Q: What does DFT-LDA give for Zn substituting for Au in CaAu2Cd (space group Fm-3m) (1 in 16) (remark: doubtful: it includes the strain energy of another functional's geometry)?
A: The substitutional energy is 0.90 eV.

Task: estimate the PET-OMat-S (machine-learned potential) result for the (001) surface of orthorhombic PtSi (space group Pnma) (12.0 Å film).
Answer: surface energy 1.38 J/m2

Q: What does DFT-LDA give for the (10-10) facet of trigonal V3CN2 (space group P-3m1) (5.1 Å film)?
A: The work function Φ is 4.74 eV.

Task: estimate the AM05 result for hexagonal TiCrN2 (space group P-6).
Answer: total magnetic moment per atom 0.00 μ_B/atom